Computed values

Crystal & Symmetry & Case & Method & Remark & Result \\
\hline
L12 PdCu$_{3}$ & Pm$\bar{3}$m, cubic & Au replacing Cu, 16.7% Au-doped & r²SCAN & - & mean distance from the doped site to its 12 nearest neighbours 2.657 Å; change in volume per atom 6.682 % \\
L10 AuCu & - & Li replacing Cu, on 1 of 16 sublattice sites & r²SCAN & - & mean distance from the doped site to its 12 nearest neighbours 2.749 Å; change in volume per atom 0.044 % \\
CsCaAt$_{3}$ & P6$_{3}$/mmc, hexagonal & Rb replacing Cs, on 1 of 6 sublattice sites & r²SCAN & doubtful: a reported test of magnetic order or of stability may not show what is said of it & mean distance from the doped site to its 12 nearest neighbours 4.447 Å \\
AgAl$_{5}$ & P3m1, trigonal & Cd replacing Al (site 6 of 10), on 1 of 40 sublattice sites & r²SCAN & doubtful: the cell, or its vacuum, may be too small for this result & mean distance from the doped site to its 12 nearest neighbours 2.885 Å \\
Ba3FeSn2O9 & P-3m1 & Y substituting for Ba (site 2 of 2), 1 in 9 & r²SCAN & doubtful: the result may have an error that comes from the set-up or the analysis & mean distance from the doped site to its 12 nearest neighbours 2.765 Å \\
cubic BaZrO$_{3}$ & - & Ca replacing Ba, on 1 of 7 sublattice sites & r²SCAN & doubtful: the result may have an error that comes from the set-up or the analysis & mean distance from the doped site to its 12 nearest neighbours 2.944 Å \\
AcIrH$_{6}$ & R$\bar{3}$m, rhombohedral & Lu replacing Ac, on 1 of 4 sublattice sites & GGA-PBEsol & - & mean distance from the doped site to its 12 nearest neighbours 2.535 Å; change in volume per atom -3.669 % \\
Au$_{6}$Ag$_{2}$Zn$_{3}$ & C2/m, monoclinic & Mg replacing Ag, on 1 of 6 sublattice sites & r²SCAN & - & mean distance from the doped site to its 12 nearest neighbours 2.866 Å; change in volume per atom 0.070 % \\